{"compound": "Mg2SiB48C2", "space_group": "C222", "method": "r2SCAN", "ρ [g/cm3]": 2.60, "signed distance to the hull of all other phases (positive above) [meV atom⁻¹]": -3, "cohesive energy [eV atom⁻¹]": 6.15}
{"compound": "TiRu3O6", "space_group": "R3", "method": "r2SCAN+U", "ρ [g/cm3]": 7.12, "signed distance to the hull of all other phases (positive above) [meV atom⁻¹]": 177, "density of states at the Fermi level [per eV per atom]": 0.15}
{"compound": "La5Cr5O14(101) surface", "space_group": "C2", "method": "r2SCAN+U", "remark": "may be polar", "surface formation energy [J m-2]": 1.49}
{"compound": "MnPt2AsF3", "space_group": "Imma", "method": "r2SCAN+rVV10", "E_form [eV atom⁻¹]": -1.68}